Mg₃Sc₄Hf intermetallic (space group P4/mmm, #123), (110) surface plane, 9.1 Å film by r2SCAN meta-GGA => mean distance to the closest neighbouring atom 3.067 Å, z_max − z_min of the slab's atomic positions 6.849 Å, shortest interatomic distance 2.933 Å
PtTeCl₂ (space group P-1, #2), ultrathin sheet, 1 layer by r²SCAN+rVV10 => mean distance to the closest neighbouring atom 2.444 Å, thickness d from the bottommost to the topmost atom 6.444 Å, unit cell dimension a 3.985 Å, length of lattice vector b 6.717 Å
Mn₅ZnGa₂ intermetallic (space group I4/mmm, #139), (100) surface plane, 7.5 Å film by DFT (PBEsol) (remark: doubtful) => mean distance to the closest neighbouring atom 2.462 Å, z_max − z_min of the slab's atomic positions 6.020 Å, shortest interatomic distance 2.255 Å
indium gallium telluride (InGaTe₃) (space group P2₁/c, #14), (001) surface plane, 11.0 Å film by HSE06 hybrid DFT => mean distance to the closest neighbouring atom 2.620 Å, z_max − z_min of the slab's atomic positions 10.05 Å, shortest interatomic distance 2.507 Å
monoclinic aluminium niobate(110) surface, 10.7 Å film by HSE06 hybrid DFT => mean distance to the closest neighbouring atom 1.834 Å, z_max − z_min of the slab's atomic positions 9.732 Å, shortest interatomic distance 1.781 Å
zinc silicate(101) surface (space group I-42m, #121), 12.1 Å film by HSE06 hybrid DFT => mean distance to the closest neighbouring atom 1.714 Å, z_max − z_min of the slab's atomic positions 10.61 Å, shortest interatomic distance 1.600 Å
ordered Hf₀.₂₅Zr₀.₅Ti₀.₂₅N(110) surface (space group P4mm, #99), 11.2 Å film by r2SCAN meta-GGA => mean distance to the closest neighbouring atom 2.165 Å, z_max − z_min of the slab's atomic positions 9.286 Å, shortest interatomic distance 2.054 Å
Mg₃AuAg₂ intermetallic, film with its surfaces parallel to the (101) planes, about 9 Å thick ({310} on the underlying cubic axes), with Cu for the outermost Ag by DFT (PBEsol) => mean distance to the closest neighbouring atom 2.724 Å, thickness d from the bottommost to the topmost atom 8.029 Å, distance from a substituted site to the nearest host atom in the film 2.570 Å
Mg₃VRh₄ intermetallic (space group R-3m, #166), (10-10) surface plane, 3.7 Å film by r2SCAN meta-GGA => mean distance to the closest neighbouring atom 2.449 Å, z_max − z_min of the slab's atomic positions 3.678 Å, shortest interatomic distance 2.154 Å
Pd₈CuIn₂ intermetallic (space group C2/m, #12), (100) surface plane, 6.7 Å film by r2SCAN meta-GGA => mean distance to the closest neighbouring atom 2.658 Å, z_max − z_min of the slab's atomic positions 5.619 Å, shortest interatomic distance 2.612 Å
RbCO2 (space group Pbam), (010) surface, 5.6 Å film by r2SCAN meta-GGA => mean distance to the closest neighbouring atom 1.640 Å, z_max − z_min of the slab's atomic positions 4.225 Å, shortest interatomic distance 1.219 Å
barium rhodium germanide (BaRhGe₃) (space group I4mm, #107), (100) surface plane, 6.8 Å film by r2SCAN meta-GGA => mean distance to the closest neighbouring atom 2.660 Å, z_max − z_min of the slab's atomic positions 4.774 Å, shortest interatomic distance 2.408 Å
TiGeO₄(110) surface (space group C2/m, #12), 3.5 Å film by HSE06 hybrid DFT => mean distance to the closest neighbouring atom 1.809 Å, z_max − z_min of the slab's atomic positions 2.481 Å, shortest interatomic distance 1.748 Å
SrAl2 (space group P6/mmm), (11-20) surface, 9.3 Å film by DFT (PBEsol) => mean distance to the closest neighbouring atom 2.886 Å, z_max − z_min of the slab's atomic positions 7.359 Å, shortest interatomic distance 2.619 Å
Y3NbRu4 (space group P4/mmm), (110) surface, 6.9 Å film by r2SCAN meta-GGA => mean distance to the closest neighbouring atom 2.747 Å, z_max − z_min of the slab's atomic positions 5.144 Å, shortest interatomic distance 2.537 Å
Si₂Te (space group Cmcm, #63), ultrathin sheet, 2 layers by r²SCAN+rVV10 => mean distance to the closest neighbouring atom 2.416 Å, thickness d from the bottommost to the topmost atom 17.42 Å, mean layer spacing 10.17 Å
Ru3CoNiAl5 (space group P4mm), (110) surface, 8.3 Å film by DFT (PBEsol) => mean distance to the closest neighbouring atom 2.483 Å, z_max − z_min of the slab's atomic positions 6.329 Å, shortest interatomic distance 2.389 Å
Sc2Ru3Al (space group Cmmm), (100) surface, 4.3 Å film by r2SCAN meta-GGA => mean distance to the closest neighbouring atom 2.542 Å, z_max − z_min of the slab's atomic positions 3.296 Å, shortest interatomic distance 2.482 Å
sodium iridium oxide (Na₂IrO₄) (space group C2/m, #12), (001) surface plane, 15.7 Å film by r2SCAN meta-GGA => mean distance to the closest neighbouring atom 2.028 Å, z_max − z_min of the slab's atomic positions 13.78 Å, shortest interatomic distance 1.820 Å
TiNiAl₂ intermetallic, film with its surfaces parallel to the (001) planes, about 12 Å thick (on the ordered crystal's own axes), with Cu for the outermost Al by DFT (PBEsol) => mean distance to the closest neighbouring atom 2.400 Å, thickness d from the bottommost to the topmost atom 11.59 Å, distance from a substituted site to the nearest host atom in the film 2.357 Å
Rh₂In₂Sn intermetallic (space group P4/mbm, #127), (100) surface plane, 10.6 Å film by r2SCAN meta-GGA => mean distance to the closest neighbouring atom 2.643 Å, z_max − z_min of the slab's atomic positions 9.072 Å, shortest interatomic distance 2.571 Å
KLi₂AsBr₆(11-20) surface (space group R-3, #148), 13.4 Å film by DFT (PBEsol) => mean distance to the closest neighbouring atom 2.627 Å, z_max − z_min of the slab's atomic positions 12.39 Å, shortest interatomic distance 2.439 Å
BiNbO4 (space group C2/c), (010) surface, 11.2 Å film by HSE06 hybrid DFT => mean distance to the closest neighbouring atom 1.929 Å, z_max − z_min of the slab's atomic positions 10.38 Å, shortest interatomic distance 1.779 Å
zirconium tin nitride (Zr₃SnN) (space group Cmcm, #63), (100) surface plane, 6.9 Å film by r2SCAN meta-GGA => mean distance to the closest neighbouring atom 2.344 Å, z_max − z_min of the slab's atomic positions 5.771 Å, shortest interatomic distance 2.133 Å